Computed values

According to HSE06 on r²SCAN geometries, an O atom (bonded to 2 Ga and 1 Zn at 1.87 to 1.92 Å) in a-InGaZnO4 cooled at a rate of 3 × 10¹² K/s (non-defective cell, melt-quench realization 4) (remark: such values missed their lab check; a learned potential made the glass) has an oxygen-17 quadrupolar coupling C_Q of 5.74 MHz.